{"compound": "hafnium zirconate", "space_group": "Cmmm, #65", "method": "optB88-vdW", "remark": "doubtful: it includes the strain energy of another functional's geometry", "energy relative to the P-4m2 structure [meV/atom]": 13.39}
{"compound": "Ir2CuZn", "space_group": "P4mm", "system": "-1.5% uniaxial strain along [100]", "method": "r2SCAN", "density of states within about 0.2 eV of the Fermi level [states/eV per atom]": 0.639, "mean Fermi velocity [10⁵ m/s]": 3.888, "energy relative to the unstrained cell [meV/atom]": 2.619, "uniaxial stress, positive in tension [GPa]": -4.621}
{"compound": "Bi2CeLi3", "space_group": "P-3m1, #164", "system": "+1.5% biaxial strain in the (10-10) plane, other dimensions held", "method": "WC", "largest spin moment on one atom [μB]": 0.969}
{"compound": "BaPdSiSr", "space_group": "R3m, #160", "method": "PET-OMat-S (machine-learned potential)", "elastic constant C11 [GPa]": 48.89, "elastic constant C12 [GPa]": 21.81, "elastic constant C13 [GPa]": 0.22, "elastic constant C33 [GPa]": 0.19, "elastic constant C44 [GPa]": -0.04}
{"compound": "SrNiSi2", "space_group": "C2/m", "method": "HSE06", "volume [Å³ per atom]": 18.9}
{"compound": "BaSrMo2O8", "space_group": "Pm", "method": "PBEsol", "lowest optical phonon at the zone centre (negative if imaginary) [cm⁻¹]": 42.95}
{"compound": "CdHgS3SeZn2", "space_group": "Amm2, #38", "method": "PBEsol", "longitudinal speed of sound in a polycrystal [km/s]": 4.129, "transverse speed of sound in a polycrystal [km/s]": 2.014, "elastic Debye temperature [K]": 237.8}
{"compound": "Au3Rh", "space_group": "Pm-3m, #221", "method": "LDA (VWN)", "calculated band gap [eV]": 0.00}
{"compound": "BaInLiPd", "space_group": "R3m, #160", "method": "PET-MAD-S 1.6 (machine-learned potential)", "remark": "without LO-TO splitting", "highest zone-center phonon frequency [cm⁻¹]": 384}
{"compound": "FeMo3Al2", "space_group": "P3m1", "method": "MACE-MPA-0 (machine-learned potential)", "remark": "not the ground state", "shear modulus (Hill average) [GPa]": 56.69, "Young's modulus (Hill average) [GPa]": 153.2, "highest zone-centre vibration of the computed cell [cm⁻¹]": 296.9, "energy of mixing from Fe2Al and Mo2Al in the P-3m1 structure [meV/atom]": 83.95, "Poisson's ratio (Hill average)": 0.352, "longitudinal speed of sound in a polycrystal [km/s]": 5.702}
{"compound": "strontium monotelluride", "space_group": "P63/mmc, #194", "system": "at 1.5 GPa", "method": "r2SCAN", "lattice constant a [Å]": 4.595, "lattice constant c [Å]": 8.019, "density [g/cm³]": 4.874, "mean distance to the nearest neighbour [Å]": 3.325, "experiment": "SrTe (rock-salt, Fm-3m) at ambient pressure: density = 4.83 g/cm³"}
{"compound": "CuRhScSi2", "space_group": "F222, #22", "method": "HSE06", "volume [Å³ per atom]": 14.9}
{"compound": "CdP4Si2Zn", "space_group": "I-4, #82", "method": "PBEsol", "remark": "without LO-TO splitting", "highest zone-center phonon frequency [cm⁻¹]": 484}
{"compound": "CaCd2S4Zn", "space_group": "R3m, #160", "system": "on the lattice of CaCd2ZnSe4", "method": "r2SCAN+rVV10", "calculated smallest direct gap [eV]": 1.547}
{"compound": "Al2P4SiZn", "space_group": "I-42m, #121", "method": "HSE06", "volume [Å³ per atom]": 19.8}
{"compound": "FI2Y", "space_group": "P63/mmc, #194", "method": "r2SCAN+D3(BJ)", "volume [Å³ per atom]": 28.1}
{"compound": "Cs2Ir3RbS6", "space_group": "Cm, #8", "method": "PET-MAD-S 1.6 (machine-learned potential)", "bulk modulus [GPa]": 72}
{"compound": "In3Rh2Ru", "space_group": "P4/mmm, #123", "method": "PET-OMat-S (machine-learned potential)", "volume [Å³ per atom]": 16.9}
{"compound": "BaCaCu2P2", "space_group": "P-3m1, #164", "method": "PBEsol", "formation energy [eV per atom]": -0.84}
{"compound": "Ag2GaSr", "space_group": "R-3m, #166", "system": "+1.6% uniaxial strain along [1-100]", "method": "OFR2", "calculated band gap [eV]": 0.00}
{"compound": "IIrO6Sr", "space_group": "P312, #149", "method": "PBEsol+U", "hole mass (harmonic mean over directions) [m_e]": 1.898}
{"compound": "Sc2InGa2N5", "space_group": "C2/m", "method": "r2SCAN", "formation energy [eV per atom]": -0.88}
{"compound": "Ru5Ti", "space_group": "Cmmm, #65", "method": "HSE06", "lowest optical phonon at the zone centre (negative if imaginary) [cm⁻¹]": 92.73}
{"compound": "WPtCu", "space_group": "P4/nmm", "system": "-2% biaxial strain in the (110) plane", "method": "r2SCAN", "density of states within about 0.2 eV of the Fermi level [states/eV per atom]": 0.421, "energy relative to the unstrained cell [meV/atom]": 9.787, "mean in-plane stress, positive in tension [GPa]": -5.563}